Simulation summary

According to r2SCAN + spin-orbit coupling, holes in Sr2P2O7 in Pnma has a Seebeck coefficient (1e+18 cm⁻³ doping, 300 K) of 662 μV K⁻¹, a Seebeck coefficient (1e+19 cm⁻³ doping, 300 K) of 464 μV K⁻¹, a Seebeck coefficient (1e+20 cm⁻³ doping, 300 K) of 266 μV K⁻¹ and a Seebeck coefficient (1e+21 cm⁻³ doping, 300 K) of 78 μV K⁻¹.
According to r2SCAN + spin-orbit coupling, hole carriers in N2SiSr in P2_1/c has a Seebeck coefficient (1e+18 cm⁻³ doping, 900 K) of 746 μV K⁻¹, a Seebeck coefficient (1e+19 cm⁻³ doping, 900 K) of 548 μV K⁻¹, a Seebeck coefficient (1e+20 cm⁻³ doping, 900 K) of 352 μV K⁻¹ and a Seebeck coefficient (1e+21 cm⁻³ doping, 900 K) of 169 μV K⁻¹.